Relaxed structures from a DFT study of N on P's site next to interstitial H in InP (F-43m)

They can include metastable forms, forms that only their symmetry keeps from distorting, and reference structures, such as a clean host or a free molecule. Many lattices were held, and may come from another functional. Learned potentials proposed many of the starting structures, and made any amorphous part.

A supercell with the defect (1 H, 32 In, 1 N and 31 P atoms, net moment 1 μB), relaxed in r2SCAN:
65
Lattice="0 0 11.8134 0 11.8135 0 -11.8135 0 0" pbc="T T T"
In -5.9 0.007 0.005
In -8.883 2.969 0.01
In -2.946 8.841 0.012
In -2.913 2.993 0.21
H -1.201 4.69 1.216
P -10.411 1.536 1.49
P -4.449 1.457 1.524
P -7.383 4.429 1.478
P -4.368 7.309 1.497
P -10.289 7.435 1.463
P -1.481 10.339 1.477
P -7.367 10.355 1.497
N -1.805 4.094 1.813
In -8.907 0.023 2.943
In -0.205 2.99 2.917
In -2.913 5.697 2.914
In -8.882 5.896 2.937
In -5.889 8.817 2.944
In -0.015 8.848 2.937
In -5.948 2.932 2.974
In -2.978 11.777 2.977
P -7.419 1.46 4.447
P -10.411 4.418 4.371
P -1.489 7.311 4.365
P -7.388 7.36 4.421
P -10.355 10.328 4.422
P -4.445 10.3 4.448
P -1.52 1.451 4.456
P -4.449 4.382 4.45
In -0.002 0.001 5.905
In -2.978 2.93 5.944
In -8.908 2.964 5.884
In -5.901 5.902 5.9
In -0.002 5.913 5.897
In -2.942 8.814 5.884
In -8.853 8.867 5.883
In -5.916 11.808 5.913
P -10.356 1.485 7.392
P -4.445 1.458 7.421
P -7.368 4.409 7.366
P -1.48 4.43 7.381
P -10.327 7.389 7.366
P -4.419 7.362 7.389
P -7.387 10.331 7.388
P -1.499 10.351 7.369
In -8.818 5.923 8.82
In -11.797 8.902 8.818
In -8.853 0.023 8.853
In -2.942 0.023 8.906
In -5.889 2.963 8.904
In -0.016 2.97 8.872
In -2.945 5.895 8.879
In -5.884 8.87 8.85
P -10.29 4.444 10.286
P -7.361 7.392 10.329
P -1.465 7.431 10.29
P -10.328 10.355 10.331
P -7.389 1.485 10.36
P -1.489 1.542 10.41
P -4.368 4.411 10.412
P -4.419 10.331 10.357
In -11.695 6.024 11.697
In -0.003 0.01 11.808
In -5.897 5.91 11.811
In -8.818 8.902 11.796

A supercell with the defect (1 H, 32 In, 1 N and 31 P atoms, net moment 1 μB), relaxed in HSE06:
65
Lattice="0 0 11.8134 0 11.8135 0 -11.8135 0 0" pbc="T T T"
In -5.899 0.007 0.004
In -8.882 2.969 0.012
In -2.944 8.841 0.013
In -2.912 2.994 0.212
H -1.207 4.687 1.22
P -10.411 1.537 1.491
P -4.449 1.457 1.524
P -7.383 4.428 1.479
P -4.369 7.309 1.496
P -10.287 7.437 1.464
P -1.481 10.34 1.478
P -7.366 10.356 1.497
N -1.806 4.094 1.813
In -8.907 0.023 2.943
In -0.21 2.991 2.916
In -2.913 5.695 2.913
In -8.882 5.895 2.938
In -5.888 8.817 2.943
In -0.017 8.847 2.938
In -5.947 2.931 2.976
In -2.978 11.776 2.979
P -7.418 1.46 4.447
P -10.412 4.416 4.37
P -1.49 7.31 4.365
P -7.389 7.361 4.421
P -10.355 10.329 4.421
P -4.446 10.299 4.449
P -1.52 1.45 4.457
P -4.449 4.383 4.45
In -0.001 0.001 5.905
In -2.979 2.928 5.944
In -8.907 2.964 5.884
In -5.9 5.903 5.9
In -0.003 5.911 5.896
In -2.941 8.815 5.884
In -8.853 8.866 5.883
In -5.918 11.804 5.916
P -10.356 1.486 7.391
P -4.446 1.458 7.421
P -7.366 4.41 7.364
P -1.482 4.429 7.381
P -10.328 7.389 7.365
P -4.418 7.363 7.389
P -7.389 10.331 7.39
P -1.498 10.352 7.368
In -8.816 5.923 8.817
In -11.798 8.902 8.818
In -8.854 0.024 8.854
In -2.941 0.023 8.905
In -5.888 2.963 8.904
In -0.017 2.969 8.873
In -2.945 5.894 8.88
In -5.882 8.869 8.852
P -10.287 4.443 10.283
P -7.361 7.392 10.329
P -1.466 7.433 10.288
P -10.328 10.355 10.331
P -7.389 1.486 10.359
P -1.49 1.542 10.411
P -4.37 4.411 10.412
P -4.418 10.332 10.357
In -11.683 6.034 11.687
In -0.002 0.01 11.81
In -5.898 5.909 11.812
In -8.817 8.903 11.797

A supercell with the defect (1 H, 32 In, 1 N and 31 P atoms, net moment 1 μB), relaxed in PBEsol:
65
Lattice="0 0 11.8134 0 11.8135 0 -11.8135 0 0" pbc="T T T"
In -5.899 0.007 0.005
In -8.88 2.964 0.02
In -2.951 8.844 0.018
In -2.904 2.997 0.211
H -1.167 4.713 1.193
P -10.41 1.532 1.495
P -4.447 1.46 1.522
P -7.381 4.429 1.48
P -4.371 7.309 1.501
P -10.294 7.429 1.469
P -1.483 10.341 1.478
P -7.369 10.355 1.497
N -1.781 4.111 1.795
In -8.907 0.019 2.946
In -0.204 2.993 2.915
In -2.904 5.695 2.909
In -8.882 5.89 2.944
In -5.891 8.818 2.944
In -0.022 8.847 2.94
In -5.947 2.931 2.976
In -2.982 11.779 2.979
P -7.418 1.459 4.448
P -10.41 4.414 4.377
P -4.447 4.385 4.446
P -1.491 7.311 4.366
P -7.391 7.361 4.422
P -10.357 10.326 4.422
P -4.447 10.299 4.45
P -1.52 1.453 4.455
In -0.001 0.001 5.905
In -2.981 2.929 5.942
In -8.906 2.961 5.887
In -5.899 5.902 5.899
In -0.003 5.913 5.898
In -2.941 8.814 5.884
In -8.856 8.865 5.887
In -5.92 11.804 5.917
P -10.358 1.485 7.393
P -4.447 1.457 7.422
P -7.368 4.409 7.364
P -1.483 4.43 7.38
P -10.329 7.387 7.371
P -4.42 7.365 7.388
P -7.393 10.332 7.393
P -1.502 10.353 7.367
In -8.817 5.92 8.822
In -11.799 8.904 8.817
In -8.86 0.025 8.859
In -2.941 0.022 8.906
In -5.891 2.963 8.903
In -0.023 2.965 8.872
In -2.952 5.89 8.876
In -5.885 8.869 8.851
P -10.292 4.434 10.289
P -7.362 7.389 10.33
P -1.477 7.432 10.288
P -10.33 10.35 10.335
P -7.39 1.486 10.362
P -1.491 1.539 10.409
P -4.371 4.406 10.411
P -4.419 10.331 10.356
In -11.674 6.048 11.666
In -0.003 0.01 11.809
In -5.895 5.909 11.811
In -8.817 8.897 11.799

A supercell with the defect (1 H, 32 In, 1 N and 31 P atoms, net moment 1 μB), relaxed in RPBE:
65
Lattice="0 0 11.8134 0 11.8135 0 -11.8135 0 0" pbc="T T T"
In -5.9 0.007 0.003
In -8.881 2.965 0.015
In -2.95 8.842 0.016
In -2.91 2.993 0.199
H -1.178 4.709 1.198
P -10.408 1.531 1.491
P -4.448 1.458 1.521
P -7.382 4.429 1.478
P -4.371 7.31 1.5
P -10.294 7.43 1.47
P -1.482 10.34 1.477
P -7.368 10.355 1.498
N -1.786 4.11 1.797
In -8.906 0.021 2.942
In -0.193 2.991 2.915
In -2.909 5.708 2.914
In -8.881 5.891 2.943
In -5.892 8.817 2.942
In -0.02 8.848 2.94
In -5.948 2.932 2.975
In -2.98 11.777 2.978
P -7.419 1.459 4.447
P -10.409 4.416 4.376
P -4.448 4.386 4.448
P -1.491 7.314 4.368
P -7.39 7.36 4.422
P -10.356 10.328 4.421
P -4.447 10.298 4.449
P -1.517 1.452 4.454
In 0 0.002 5.905
In -2.98 2.929 5.942
In -8.907 2.964 5.886
In -5.9 5.903 5.9
In -0.003 5.915 5.9
In -2.941 8.815 5.885
In -8.854 8.867 5.884
In -5.917 11.807 5.913
P -10.356 1.486 7.393
P -4.447 1.457 7.422
P -7.368 4.409 7.365
P -1.482 4.43 7.38
P -10.328 7.389 7.37
P -4.419 7.363 7.39
P -7.389 10.331 7.39
P -1.502 10.353 7.368
In -8.818 5.921 8.822
In -11.801 8.902 8.819
In -8.854 0.024 8.854
In -2.94 0.022 8.906
In -5.892 2.965 8.903
In -0.021 2.967 8.872
In -2.95 5.89 8.879
In -5.883 8.87 8.85
P -10.294 4.437 10.289
P -7.362 7.391 10.33
P -1.474 7.428 10.292
P -10.328 10.351 10.332
P -7.39 1.485 10.36
P -1.491 1.539 10.407
P -4.372 4.407 10.411
P -4.418 10.331 10.357
In -11.693 6.027 11.693
In -0.002 0.007 11.806
In -5.897 5.91 11.811
In -8.819 8.898 11.8
